{"formula": "dried amorphous SiO2, with strained, exposed Si and 1.4 free OH per nm²", "case": "C atom (in C2H4; bonded to 2 H and C, and to O of the surface) of reacted C2H4 (inserted into a surface Si-O bond), coverage 0.69 per nm²", "xc": "PBEsol ΔSCF on r2SCAN+rVV10 geometries", "remark": "its lab check passed, but had no case like this; one small patch, and a learned potential made the glass; the surface is metastable, as it has a lower form; other products may be lower", "binding energy Eb of the carbon 1s level with respect to the vacuum level of the surface without adsorbates (calibrated to one measured line) [eV]": 292.35}
{"formula": "amorphous HfO2 with 6.7 OH groups/nm²", "case": "C atom (bonded to H and 2 N; C-N 1.33 to 1.35 Å) of intact adsorbed 1,2,4-triazole, adsorbed at an areal density of 0.84/nm²", "xc": "PBEsol ΔSCF on r2SCAN+rVV10 geometries", "remark": "its lab check passed, but had no case like this; one small patch, and a learned potential made the glass; less sure, as electrons probably drifted into a level that the hole pulls down", "binding energy Eb of the carbon 1s level with respect to the vacuum level of the surface without adsorbates (calibrated to one measured line) [eV]": 291.17}
{"formula": "hydroxylated α-Al2O3(0001) (15.3 bridging OH/nm²)", "case": "C atom (in a molecule with no bond to the surface; bonded to O and 2 C; one of 2 alike) of intact adsorbed acetylacetone (enol), adsorbed at an areal density of 0.73/nm²", "xc": "HSE06 ΔSCF on r2SCAN+rVV10 geometries", "remark": "less sure, as electrons probably drifted into a level that the hole pulls down", "binding energy Eb of the carbon 1s level with respect to the vacuum level of the surface without adsorbates (calibrated to one measured line) [eV]": 292.22}
{"formula": "pristine molybdenum (110) substrate", "case": "C atom (in C12H11Mo; bonded to H, 2 C and Mo, and to Mo of the surface; C-C 1.43 to 1.45 Å, C-Mo 2.22 Å, C-surface Mo 2.35 Å) of reacted Mo(C6H6)2 (split into C12H11Mo (on Mo) and H (on Mo)), adsorbed at an areal density of 0.89/nm²", "xc": "RPBE ΔSCF on r2SCAN+rVV10 geometries", "remark": "its lab check passed, but had no case like this; other products may be lower", "Fermi-referenced C 1s XPS binding energy calibrated to a single measured peak [eV]": 284.68}
{"formula": "pristine ruthenium (0001) substrate", "case": "C atom (in C6H13S; bonded to 2 H and 2 C; one of 4 alike) of reacted HexSH (split into C6H13S (on Ru) and H (on Ru)), adsorbed at an areal density of 0.99/nm²", "xc": "RPBE ΔSCF on r2SCAN+rVV10 geometries", "remark": "its lab check passed, but had no case like this; other products may be lower", "Fermi-referenced C 1s XPS binding energy calibrated to a single measured peak [eV]": 284.31}
{"formula": "gaseous propionic acid (EtCOOH)", "case": "C atom (bonded to 3 H and C), free molecule", "xc": "RPBE ΔSCF on r2SCAN+rVV10 geometries", "C 1s binding energy (referenced to the vacuum level, calibrated to one measured line) [eV]": 290.88, "C 1s chemical shift referenced to the carbon atom bonded to 4 H in the free CH4 molecule [eV]": 0.04}
{"formula": "clean (100) surface of silicon with p(2×2) ordering of buckled dimers", "case": "C atom (in C6H15O3Si; bonded to 3 H and C; one of 3 alike) of reacted Si(OEt)4 (split into C6H15O3Si (on Si) and C2H5O (on Si)), adsorbed at an areal density of 0.85/nm²", "xc": "PBEsol ΔSCF on r2SCAN+rVV10 geometries", "remark": "its lab check passed, but had no case like this; other products may be lower", "binding energy Eb of the carbon 1s level with respect to the vacuum level of the surface without adsorbates (calibrated to one measured line) [eV]": 290.10}
{"formula": "GaN(10-10) fully covered with Ga-NH2 and N-H groups (one NH2 per top Ga, one H per top N)", "case": "C atom (in C6H6N; bonded to H and 2 C; one of 5 alike) of the adsorbed product of the step NH2* + aniline → NHPh* + NH3, adsorbed at an areal density of 1.01/nm²", "xc": "PBEsol ΔSCF on r2SCAN+rVV10 geometries", "remark": "its lab check passed, but had no case like this; the product may have lower forms", "binding energy Eb of the carbon 1s level with respect to the vacuum level of the surface without adsorbates (calibrated to one measured line) [eV]": 288.22}
{"formula": "O-covered Ir(111) (0.25 ML, fcc sites, 2×2)", "case": "C atom (bonded to 2 F and C, and to Ir of the surface) of intact adsorbed hexafluorobutadiene, adsorbed at an areal density of 0.98/nm²", "xc": "PBEsol ΔSCF on r2SCAN+rVV10 geometries", "remark": "its lab check passed, but had no case like this; at best metastable, as a reacted form is lower; a bond of the surface opens", "Fermi-referenced C 1s XPS binding energy calibrated to a single measured peak [eV]": 287.70}
{"formula": "bare C54-TiSi2(001)", "case": "C atom (in CH3; bonded to 3 H, and to Si and Ti of the surface) of reacted GaMe3 (split into C2H6Ga (on Si and Ti) and CH3 (on Si and Ti)), coverage 0.64 per nm²", "xc": "PBEsol ΔSCF on r2SCAN+rVV10 geometries", "remark": "its lab check passed, but had no case like this; the thin slab distorts; the surface is metastable, as it has a lower form; other products may be lower", "Fermi-referenced C 1s XPS binding energy calibrated to a single measured peak [eV]": 284.44}
{"formula": "pristine rhodium (111) substrate", "case": "C atom (bonded to 3 F and C; C-F 1.34 to 1.35 Å, C-C 1.51 Å) of intact adsorbed hexafluoroacetylacetone (enol), adsorbed at an areal density of 1.01/nm²", "xc": "RPBE ΔSCF on r2SCAN+rVV10 geometries", "remark": "its lab check passed, but had no case like this", "Fermi-referenced C 1s XPS binding energy calibrated to a single measured peak [eV]": 291.32}
{"formula": "gaseous trimethoxyphosphine (P(OMe)3)", "case": "C atom (bonded to 3 H and O; one of 3 alike), free molecule", "xc": "r2SCAN ΔSCF on r2SCAN+rVV10 geometries", "C 1s binding energy (referenced to the vacuum level, calibrated to one measured line) [eV]": 292.33, "C 1s chemical shift referenced to the carbon atom bonded to 4 H in the free CH4 molecule [eV]": 1.49, "initial-state term of ΔEB(C 1s) relative to C attached to 4 H in CH4 gas [eV]": 1.96, "C 1s BE shift due to final-state effects, referenced to C with 4 bonded H neighbors in CH4 vapor [eV]": -0.47}
{"formula": "hydroxylated monoclinic ZrO2(-111) surface (4.5 bridging OH/nm²)", "case": "C atom (in C9H17N2Zr; bonded to 3 H and N; one of 4 alike) of the adsorbed product of the step O-H* + ZrCp(NMe2)3 → O-Zr(C5H5)(NMe2)2* + HNMe2, adsorbed at an areal density of 0.75/nm²", "xc": "PBEsol ΔSCF on r2SCAN+rVV10 geometries", "remark": "its lab check passed, but had no case like this; the product may have lower forms", "binding energy Eb of the carbon 1s level with respect to the vacuum level of the surface without adsorbates (calibrated to one measured line) [eV]": 289.97}
{"formula": "hydroxyl-terminated MgO(111) with 13.1 bridging OH groups per square nanometer", "case": "C atom (in C2H5S, which has no bond to the surface; bonded to 3 H and C) of the adsorbed product of the step OH* + EtSH → SEt* + H2O, adsorbed at an areal density of 1.09/nm²", "xc": "r2SCAN ΔSCF on r2SCAN+rVV10 geometries", "remark": "its lab check passed, but had no case like this; the product may have lower forms", "binding energy Eb of the carbon 1s level with respect to the vacuum level of the surface without adsorbates (calibrated to one measured line) [eV]": 288.22}